First-principles data

With ωB97X-D3(BJ), we obtain for the gas-phase reaction Hf(CH3)2Cp2 + HOSiH2OSiH2OH → Hf(OSiH2OSiH2OH)(CH3)Cp2 + CH4 (second reactant: a molecular model of a pair of neighbouring silanols; surface modeled: silica) a Δ‡S at 298 K and 1 bar (singlet PES, referenced to separated reactants) of -224.8 J/(mol K) and a ΔE_ZPE (singlet TS minus separated reactants) of 4.5 kJ mol⁻¹.
With PBEsol + Boltzmann transport with a constant mean free path, we obtain for monoclinic Ni3Sn4 (C2/m) (crystal structure from r²SCAN, cell edges b, c, a in order of increasing length) (remark: not checked against measurements) a transverse ordinary magnetoresistance Δρ/ρ_0 (three-axis mean, B × mean free path = 100 T·nm) of 1.6 %, a transverse ordinary magnetoresistance Δρ/ρ_0 (three-axis mean, B × mean free path = 1000 T·nm) of 45 %, a relative resistivity change from orbital motion in a longitudinal magnetic field, averaged over three axes at Bℓ = 100 T nm of 0.87 % and a relative resistivity change from orbital motion in a longitudinal magnetic field, averaged over three axes at Bℓ = 1000 T nm of 24 %.
With transition-state theory on HSE06//r2SCAN+rVV10 with r2SCAN+rVV10's prefactor, we obtain for a single Si atom adsorbed on clean AlN(10-10) (remark: the same calculation in r2SCAN+rVV10 missed its lab check on barriers) a k_hop per path along the easiest direction (T = 25 °C) of 1.5e+11 s⁻¹.
Calculations on the D513 Ni2Al3(11-20) / 7 atomic planes of Ta-terminated rock-salt TaN(111) / D513 Ni2Al3(11-20) junction (listed from the bottom up, matched at 4:16:4 surface cells, strained by up to 2.1%, close-packed rows parallel) with r2SCAN + Landauer transport (remark: this method missed its lab check on sharp joins of pure metals; an idealized interface) yield an area-normalized resistance of 3.60 fΩ m², a mean electron reflectance of 67.0 % and an area-normalised Landauer conductance, G/A of 0.1859 ×10¹⁵ S/m².